First-principles data

At the DFT-r2SCAN level, Sn segregant at the N-terminated Mo(110)/TiN(111) coincidence interface (Γ = 1/0.98 atoms/nm², 14:13 interface supercell, twisted by 0.8°, TiN lattice strained 0.2% and -2.7%) (remark: this method missed its lab check; an idealized interface, with no sites tried inside the TiN; the fracture surfaces are metastable) shows a solute-induced change in the work of separation per solute atom in the Rice-Wang model, solute on the TiN side after fracture (negative = embrittling) of -2.40 eV and a change in work of separation per unit area, solute on the TiN fracture surface of -0.39 J/m^2.
At the DFT-PBEsol level, Pt impurity at the Σ5 (310)[001] symmetric tilt grain boundary in face-centered cubic Cu (1 solute atom per 0.81 nm²) (remark: only its sign in r2SCAN was checked against measurements) shows a change in ideal work of separation per segregant atom, Rice-Wang thermodynamic model, segregant at its most favourable site on either fracture surface (negative if embrittling) of 0.31 eV.
At the DFT-r2SCAN level, H at the Cu(111)/W(110) coincidence interface (interfacial solute density of one atom per 1.11 nm², 10:8 surface cells in coincidence at 5.3°, tungsten layer strained by -0.3% and -2.3%) (remark: this method missed its lab check; an idealized interface, with no sites tried inside the W; the conductor would break within itself first) shows a change in ideal work of separation per segregant atom, Rice-Wang thermodynamic model, segregant on the W fracture surface (negative if embrittling) of -0.91 eV and a ΔW_sep (solute on the W fracture surface) of -0.13 J/m^2.
According to r2SCAN+rVV10, W replacing Ti at the bilayer graphene/C54 TiSi₂(001) coincidence interface (solute coverage 1 atom/0.59 nm², coincidence of 1:4 surface cells, twist angle 0.1°, in-plane strain in graphene of -2.8% and -3.4%, axes ordered a < b < c) (remark: the same calculation in r2SCAN missed its lab check; an idealized interface, with no sites tried inside the graphene; the fracture surfaces are metastable) has a solute-induced change in the work of separation per solute atom in the Rice-Wang model, solute on the TiSi₂ side after fracture (negative = embrittling) of -0.10 eV and a change in work of separation per unit area, solute on the TiSi₂ fracture surface of -0.03 J/m^2.
At the RPBE level, the Ru(0001)/β-Si₃N₄(0001) CSL heterointerface containing Mo (Γ = 1/1.58 atoms/nm², 25:3 interface supercell, twisted by 30°, Si₃N₄ lattice strained 2.6% and 2.6%) (remark: the same calculation in r2SCAN missed its lab check; an idealized interface, with no sites tried inside the Si3N4; the fracture surfaces are metastable; includes a transfer of charge that parted faces wouldn't have) shows a solute-induced change in the work of separation per solute atom in the Rice-Wang model, solute on the Si₃N₄ side after fracture (negative = embrittling) of 1.96 eV.
According to DFT-PBEsol, Mg segregated at the Σ3 (111)[1-10] symmetric tilt grain boundary in fcc Ir (1 solute atom per 0.77 nm²) (remark: only its sign in r2SCAN was checked against measurements) has a change in ideal work of separation per segregant atom, Rice-Wang thermodynamic model, segregant at its most favourable site on either fracture surface (negative if embrittling) of -0.64 eV.
According to DFT-r2SCAN, Cl substituting for Si at the coincidence interface of Pnma NiSi(010) with Ta-terminated WC-type TaN(0001) (one solute atom per 1.42 nm², matched at 5:19 surface cells, rotated by 7.4°, TaN strained by 3.5% and -3%) (remark: this method missed its lab check; an idealized interface, with no sites tried inside the TaN; the host has moments that may be an artifact; the conductor would break within itself first) has a solute-induced change in the work of separation per solute atom in the Rice-Wang model, solute on the TaN side after fracture (negative = embrittling) of -4.51 eV and a change in work of separation per unit area, solute on the TaN fracture surface of -0.51 J/m^2.
At the RPBE level, the Ru(0001)/bcc Ta(110) CSL heterointerface containing S (interfacial solute density of one atom per 0.76 nm², 6:5 surface cells in coincidence at 19.5°, tantalum layer strained by 0.2% and -1.8%) (remark: the same calculation in r2SCAN missed its lab check; an idealized interface, with no sites tried inside the Ta; the conductor would break within itself first) shows a change in ideal work of separation per segregant atom, Rice-Wang thermodynamic model, segregant on the Ta fracture surface (negative if embrittling) of -3.81 eV.
At the DFT-PBEsol level, Mo at the coincidence interface of Ir(111) with Si-terminated 3C-SiC(111) (one solute atom per 0.77 nm², matched at 4:3 surface cells, rotated by 30°, SiC strained by 1.9% and 1.9%) (remark: the same calculation in r2SCAN missed its lab check; an idealized interface, with no sites tried inside the SiC; the conductor would break within itself first) shows a change in ideal work of separation per segregant atom, Rice-Wang thermodynamic model, segregant on the Ir fracture surface (negative if embrittling) of -0.25 eV.
According to RPBE, Al substituting for Si at the coincidence interface of Si-terminated CoSi2(111) with bcc Ta(110) (one solute atom per 1.22 nm², matched at 5:8 surface cells, rotated by 24.7°, Ta strained by 0.5% and -1.5%) (remark: the same calculation in r2SCAN missed its lab check; an idealized interface, with no sites tried inside the Ta; the conductor would break within itself first) has a solute-induced change in the work of separation per solute atom in the Rice-Wang model, solute on the CoSi₂ side after fracture (negative = embrittling) of 0.26 eV.
According to DFT-r2SCAN, B segregant at the Ti-terminated Cu(111)/TiN(111) coincidence interface (Γ = 1/0.66 atoms/nm², 4:3 interface supercell, twisted by 30°, TiN lattice strained -2.4% and -2.4%) (remark: this method missed its lab check; an idealized interface, with no sites tried inside the TiN; the conductor would break within itself first) has a change in ideal work of separation per segregant atom, Rice-Wang thermodynamic model, segregant on the Cu fracture surface (negative if embrittling) of 1.02 eV and a ΔW_sep (solute on the Cu fracture surface) of 0.25 J/m^2.
At the DFT-PBEsol level, In at the Σ19 (116)[1-10] symmetric tilt grain boundary in bcc Mo (one solute atom per 0.61 nm²) (remark: only its sign in r2SCAN was checked against measurements) shows a solute-induced change in the work of separation per solute atom in the Rice-Wang model, solute staying where cleavage leaves it (negative = embrittling) of -0.93 eV.
At the RPBE level, ruthenium segregated at the Ir(111)∥N-terminated wz-AlN(000-1) coincidence interface (Γ = 1/0.77 atoms/nm², 4:3 interface supercell, twisted by 30°, AlN lattice strained 1% and 1%) (remark: the same calculation in r2SCAN missed its lab check; an idealized interface, with no sites tried inside the AlN; the fracture surfaces are metastable; includes a transfer of charge that parted faces wouldn't have) shows a solute-induced change in the work of separation per solute atom in the Rice-Wang model, solute on the AlN side after fracture (negative = embrittling) of 0.51 eV.
At the DFT-PBEsol level, Ru-site Ti at the commensurate RuAl(110)/3C-SiC(111) heterointerface, Si-terminated on the SiC side (Γ = 1/1.64 atoms/nm², 13:20 interface supercell, twisted by 16.1°, SiC lattice strained 0.8% and -1.3%) (remark: the same calculation in r2SCAN missed its lab check; an idealized interface, with no sites tried inside the SiC; includes a transfer of charge that parted faces wouldn't have) shows a solute-induced change in the work of separation per solute atom in the Rice-Wang model, solute on the SiC side after fracture (negative = embrittling) of 0.67 eV.
At the DFT-r2SCAN level, iron at the coincidence-lattice interface of molybdenum (110) with the (0001) face of β-phase Si₃N₄ (Γ = 1/1.05 atoms/nm², 15:2 interface supercell, twisted by 19.5°, Si₃N₄ lattice strained 3.6% and 1.5%) (remark: this method missed its lab check; an idealized interface, with no sites tried inside the Si3N4; the fracture surfaces are metastable) shows a change in ideal work of separation per segregant atom, Rice-Wang thermodynamic model, segregant on the Mo fracture surface (negative if embrittling) of 0.42 eV and a ΔW_sep (solute on the Mo fracture surface) of 0.06 J/m^2.
According to DFT-PBEsol, Mn substituting for W at the coincidence interface of tetragonal WSi2(110) with Si-terminated 3C-SiC(111) (one solute atom per 0.71 nm², matched at 4:9 surface cells, rotated by 0.2°, SiC strained by -1.7% and -2.5%) (remark: the same calculation in r2SCAN missed its lab check; an idealized interface, with no sites tried inside the SiC) has a solute-induced change in the work of separation per solute atom in the Rice-Wang model, solute on the WSi₂ side after fracture (negative = embrittling) of 0.13 eV.